First-principles data

Crystal & Symmetry & Case & Method & Result \\
\hline
Cu$_{2}$WS$_{4}$ (001) (I$\bar{4}$2m)/Bi$_{2}$SiO$_{5}$ (100) (Cmc2$_{1}$) heterointerface & - & - & r2SCAN+rVV10 with HSE06 band edges & barrier height for holes going from Cu$_{2}$WS$_{4}$ to Bi$_{2}$SiO$_{5}$ 1.17 eV; barrier height for electrons going from Bi$_{2}$SiO$_{5}$ to Cu$_{2}$WS$_{4}$ -0.262 eV \\
YCuAl & P-62m & (20-21) surface & r2SCAN & surface energy σ 1.44 J/m² \\
In$_{x}$Ga$_{1-x}$Sb (x = 0.25)/In$_{0.4375}$Al$_{0.5625}$As$_{0.125}$Sb$_{0.875}$ interface, pseudomorphic on In$_{0.125}$Al$_{0.875}$Sb(001) & - & - & HSE06 with spin–orbit coupling & barrier height for electrons going from In$_{0.25}$Ga$_{0.75}$Sb to In$_{0.4375}$Al$_{0.5625}$As$_{0.125}$Sb$_{0.875}$ 0.483 eV; barrier height for holes going from In$_{0.25}$Ga$_{0.75}$Sb to In$_{0.4375}$Al$_{0.5625}$As$_{0.125}$Sb$_{0.875}$ 0.268 eV; calculated band gap of In$_{0.25}$Ga$_{0.75}$Sb 0.323 eV; calculated band gap of In$_{0.4375}$Al$_{0.5625}$As$_{0.125}$Sb$_{0.875}$ 1.07 eV \\
Pnnm InS(100) on F-43m ZnS(110) & - & - & r2SCAN+rVV10 & ideal work of separation 0.424 J/m²; closest atomic contact across the interface 2.30 Å; interfacial dipole -0.0800 eV \\